Computed values

silicon (Si), Ga_Si-Sn_Si complex, charge 0, spin 1/2, about C3v symmetry, nucleus: Si with 4 Si at 2.35 to 2.36 Å, 5.97 Å from the atom with the most spin, mean of 3 alike | DFT-HSE06 (remark: probably depends on the cell's size) | spin density integrated over the atom's Voronoi cell: 0.030 electrons | s-orbital spin population in the atom's PAW sphere: 0.001 electrons | Np↑ − Np↓ in the atom's PAW sphere: 0.013 electrons | atomic d spin population ρd (PAW sphere): 0.001 electrons